First-principles data

| crystal | symmetry | system | functional | theoretical smallest direct gap [eV] |
|---|---|---|---|---|
| AlNbO4 | Pnc2 | (010) surface, 9.2 Å film | DFT (PBEsol) | 2.852 |
| ZnMg₂O₃ | Immm, orthorhombic | (001) facet, 18.1 Å film | HSE06 hybrid DFT | 2.890 |
| MgS | P6₃mc, hexagonal | (10-10) facet, 3.5 Å film | r2SCAN+rVV10 | 1.498 |
| Sn2GeSi | R3m | (11-20) surface, 4.3 Å film, hydrogen-capped | RPBE | 2.044 |